We ran r2SCAN meta-GGA on a neutral H interstitial in RbTl3I4 (Cmmm) (32-atom cell, from the pure elements) (remark: doubtful: it includes the strain energy of another functional's geometry) and found that its E_form is 2.16 eV.